Simulation summary

Crystal & Symmetry & System & Theory & Result \\
\hline
AlNi$_{12}$P$_3$ & P4/mmm, no. 123 & +0.8% biaxial strain in the (100) plane & HSE06 & average volume per atom 10.5 A^3/atom \\
AgNaO$_2$ & Pmmm, no. 47 & - & GW (G0W0 from r²SCAN) & computed lowest direct band-gap energy E$_{dir}$ 2.579 eV \\